crystal; space group; theory; lattice constant a [angstrom]; lattice constant b [angstrom]; cell length c [angstrom]; density [g/cm3]; average nearest-neighbour interatomic distance [angstrom]; cell angle beta (conventional cell) [deg]
Zr2HfO; #5; r²SCAN; 5.597; 9.771; 5.161; 8.871; 2.250; 90.71